According to DD-PBE0 + transition-state theory with r²SCAN prefactors, hydrogen interstitial (H_i) in a-In-Ga-Zn-O with In:Ga:Zn = 1:1:2 (averaged over samples) (remark: a learned potential made the glass; the activation energy is too high, to judge by measurements) has a log10 of the defect diffusion coefficient in cm²/s at 100 °C, with the Fermi level at the CBM and trapping at charge -1 of -18.4 and a log10 of the defect diffusion coefficient in cm²/s at 200 °C, with the Fermi level at the CBM and trapping at charge -1 of -14.8.
According to r²SCAN + transition-state theory, interstitial H in amorphous InGaZnO4 (168-atom sample no. 7) (remark: a learned potential made the glass; the activation energy is too high, to judge by measurements) has a log₁₀(D / cm² s⁻¹) in charge state +1 at 100 °C of -15.9, a log₁₀(D / cm² s⁻¹) in charge state +1 at 200 °C of -13.1, a log₁₀(D / cm² s⁻¹) in charge state +1 at 300 °C of -11.2 and a log₁₀(D / cm² s⁻¹) in charge state +1 at 400 °C of -9.9.
At the HISS + transition-state theory with r²SCAN prefactors level, oxygen vacancy (V_O) in amorphous indium gallium zinc oxide with In:Ga:Zn = 2:1:1 (averaged over samples) (remark: a learned potential made the glass; not checked against measurements) shows a log₁₀(D / cm² s⁻¹) in charge state +2 at 100 °C of -20.7 and a log₁₀(D / cm² s⁻¹) in charge state +2 at 200 °C of -16.5.
According to HISS + transition-state theory with r²SCAN prefactors, interstitial H in amorphous In-Zn oxide (In:Zn = 5:1) (174-atom sample no. 7) (remark: a learned potential made the glass; the activation energy is too high, to judge by measurements) has a log₁₀(D / cm² s⁻¹) in charge state +1 at 100 °C of -18.6, a log₁₀(D / cm² s⁻¹) in charge state +1 at 200 °C of -14.9 and a log₁₀(D / cm² s⁻¹) in charge state +1 at 400 °C of -10.7.